Computed values

- InGaZnO4 (amorphous, quench rate = 3 K/ps), random O atom, defect-free: r2SCAN with half a core hole (remark: such values missed their lab check; a learned potential made the glass) O K-edge onset (σ = 0.25 Mb, 1 eV broadening, calibrated to expt. ZnO peak, avg. of 64 sites) 532.16 eV, onset energy E_onset of the O K absorption edge at 0.25 Mb (smallest of 64 site values, 1 eV broadening, calibrated against the measured ZnO peak) 531.06 eV, highest site-resolved O K-edge NEXAFS onset (64 sites, threshold of 0.25 Mb, spectra broadened by 1 eV and calibrated to the experimental peak of ZnO) 533.64 eV, 1σ dispersion in the onset position of the oxygen K absorption edge over 64 sites 0.58 eV, average O K-edge XAS onset for the 8 atoms with 2 Ga and 1 Zn nearest neighbors (σ_abs = 0.25 Mb, 1 eV broadening, calibrated against the measured peak of ZnO) 532.73 eV
- non-crystalline In–Ga–Zn oxide with [In]:[Ga]:[Zn] = 2:3:1, O atom (neighbours Ga at 1.79 Å (which has 4 O), In at 2.06 Å (6 O)), defect-free, quenched sample 2, 1 eV broadening, energy scale calibrated to ZnO's measured peak: r2SCAN with a full core hole (remark: such values missed their lab check; a learned potential made the glass) leading-edge position of the O K-edge XAS at σ_abs = 0.25 Mb 530.99 eV, normalized first moment of the O K-edge XAS spectrum over 528–548 eV 538.06 eV, position of the 1st of 3 absorption peaks at the O K edge 533.7 eV, hν at the 2nd of 3 O K-edge absorption maxima 539.4 eV, position of the 3rd of 3 oxygen K-edge X-ray absorption peaks 546.7 eV
- amorphous In-Zn oxide (In:Zn = 1:5), O atom (neighbours Zn at 1.95 Å (which has 4 O), Zn at 1.96 Å (4 O), Zn at 2.06 Å (4 O), Zn at 2.10 Å (4 O)), defect-free, quenched sample 2, 1 eV broadening, energy scale calibrated to ZnO's measured peak: r2SCAN with half a core hole (remark: such values missed their lab check; a learned potential made the glass) leading-edge position of the O K-edge XAS at σ_abs = 0.25 Mb 531.97 eV, normalized first moment of the O K-edge XAS spectrum over 528–548 eV 538.54 eV, position of the 1st of 3 absorption peaks at the O K edge 534.5 eV, hν at the 2nd of 3 O K-edge absorption maxima 536.9 eV, position of the 3rd of 3 oxygen K-edge X-ray absorption peaks 543.4 eV
- amorphous Ga-Zn mixed oxide with a molar Ga-to-Zn ratio of 1:5, O atom (neighbours Ga at 1.87 Å (which has 4 O), Zn at 1.91 Å (3 O), Zn at 2.07 Å (4 O), Zn at 2.10 Å (4 O); 2.84 Å from the defect) at an O vacancy (charge +2; the missing O was bonded to 4 Zn; nearest metals Zn at 1.9 Å, Zn at 2.4 Å, Zn at 2.7 Å, Zn at 2.8 Å and Ga at 3.1 Å), 1 eV broadening, energy scale calibrated to ZnO's measured peak: LAK with a full core hole on r2SCAN geometries (remark: such values missed their lab check; a learned potential made the glass; includes a lasting rearrangement of the glass) leading-edge position of the O K-edge XAS at σ_abs = 0.25 Mb 531.90 eV, normalized first moment of the O K-edge XAS spectrum over 528–548 eV 538.60 eV, position of the 1st of 2 absorption peaks at the O K edge 535.2 eV, hν at the 2nd of 2 O K-edge absorption maxima 537.2 eV
- amorphous Ga-Zn mixed oxide with a molar Ga-to-Zn ratio of 5:1, O atom (neighbours Ga at 1.85 Å (which has 4 O), Ga at 1.96 Å (4 O), Zn at 2.01 Å (4 O), Ga at 2.25 Å (5 O); 3.12 Å from the defect) at an O vacancy (charge +2; the missing O was bonded to 1 Ga and 2 Zn; nearest metals Ga at 2.3 Å, Zn at 2.9 Å, Ga at 2.9 Å, Zn at 2.9 Å and Ga at 3.3 Å), 1 eV broadening, energy scale calibrated to ZnO's measured peak: r2SCAN with half a core hole (remark: such values missed their lab check; a learned potential made the glass) leading-edge position of the O K-edge XAS at σ_abs = 0.25 Mb 532.88 eV, normalized first moment of the O K-edge XAS spectrum over 528–548 eV 539.34 eV, position of the 1st of 4 absorption peaks at the O K edge 535.2 eV, hν at the 2nd of 4 O K-edge absorption maxima 538.5 eV, position of the 3rd of 4 oxygen K-edge X-ray absorption peaks 541.1 eV, location of the 4th of 4 maxima in the O K-edge absorption cross-section 544.3 eV
- amorphous In-Ga mixed oxide with a molar In-to-Ga ratio of 1:2, O atom (neighbours Ga at 1.85 Å (which has 4 O), Ga at 1.86 Å (4 O), In at 2.11 Å (5 O)), defect-free, quenched sample 8, 1 eV broadening, energy scale calibrated to ZnO's measured peak: r2SCAN with a full core hole (remark: such values missed their lab check; a learned potential made the glass) leading-edge position of the O K-edge XAS at σ_abs = 0.25 Mb 532.82 eV, normalized first moment of the O K-edge XAS spectrum over 528–548 eV 538.70 eV, position of the 1st of 4 absorption peaks at the O K edge 534.7 eV, hν at the 2nd of 4 O K-edge absorption maxima 537.1 eV, position of the 3rd of 4 oxygen K-edge X-ray absorption peaks 542.5 eV, location of the 4th of 4 maxima in the O K-edge absorption cross-section 547.0 eV